DFT results

Calculations on a (110) thin film of TiNiGe (about 8 Å thick (on the ordered crystal's own axes), with Sn for the outermost Ge) with PBEsol yield an average nearest-neighbor distance ⟨dNN⟩ of 2.401 Å, a distance between the outermost atomic planes of 6.789 Å and a substituent–host NN distance in the slab of 2.586 Å. With vdW-DF-cx, we obtain for monoclinic Hf4Ti4Ni3Pd [Pm, No. 6] (remark: doubtful: it includes the strain energy of another functional's geometry) an E_mix (ref. HfTiNi and HfTiPd, both Pnma) of 2.415 meV atom⁻¹. Calculations on tetragonal NbIr4Al5 [P4/mmm, No. 123] with r2SCAN+SOC (remark: doubtful: it includes the strain energy of another functional's geometry) yield an E_f of -0.89 eV/atom. Calculations on a sheet of Ni2SeS3 with r2SCAN yield a lattice constant a of 6.706 Å and a distance between the outermost atomic planes of 2.721 Å. With EV93, we obtain for tetragonal DyCo2Si2 [I4/mmm, No. 139] a DOS within ~0.4 eV of EF of 1.109 states/eV per atom, a DOS spin polarization near EF of -47.01 % and a maximum local spin moment of 4.679 μB. Calculations on W5Mo3 [R32] with MACE-MPA-0 (machine-learned potential) yield an atomic volume of 16.1 Å^3/atom. Calculations on a Co_{Rh} center (12-fold site) in tetragonal Rh3Al [P4/mbm, No. 127] (1 in 24) with r2SCAN yield a DOS within ~0.4 eV of EF of 0.781 states/eV per atom, a DOS spin polarization near EF of -1.13 %, a net spin magnetization integrated over the cell of 2.101 μB and a maximum local spin moment of 2.002 μB. Calculations on a Fe_{Al} center in chalcopyrite silver aluminum telluride (25% Fe) with HSE06 yield a lattice constant a of 6.374 Å, a cell length c of 12.11 Å, a doped-site bond distance d_avg, averaged over the 4 nearest neighbours of 2.616 Å and a change in average atomic volume of -0.244 %. With HSE06, we obtain for the (100) surface of tetragonal LaPdSb2 [P4/nmm, No. 129] (4.5 Å film) (remark: doubtful) a DOS within ~0.2 eV of EF of 0.366 states/eV per atom. Calculations on the (100) surface of CaRhSi [P4/nmm] (14.3 Å film) with HISS (remark: doubtful: it includes the strain energy of another functional's geometry) yield a surface energy γ of 1.19 J/m^2. With SevenNet-l3i5 (machine-learned potential), we obtain for the (0001) surface of hexagonal ZrCu3 [P63/mmc, No. 194] (4.2 Å film) a surface energy γ of 1.46 J/m^2. With HSE06, we obtain for cubic WPt12 [Im-3, No. 204] a DOS within ~0.4 eV of EF of 0.752 states/eV per atom. With r2SCAN, we obtain for vanadium incorporated on the Mo sublattice (site 1 of 4) in tetragonal TaMo3 [P4/mmm, No. 123] (1 in 24) a DOS within ~0.4 eV of EF of 0.541 states/eV per atom. With vdW-DF2, we obtain for Pb substituting for Ti (site 3 of 3) in Hf2Ti5N7 [R-3m] (20% Pb) a DOS within ~0.4 eV of EF of 0.306 states/eV per atom. Calculations on the (11-20) surface of CsLiSnCl6 [P312] (9.8 Å film) with HSE06 yield a computed Eg of 2.91 eV. With r2SCAN, we obtain for the (110) surface of tetragonal FePt4Pd [P4/mmm, No. 123] (5.8 Å film) a surface energy γ of 2.10 J/m^2.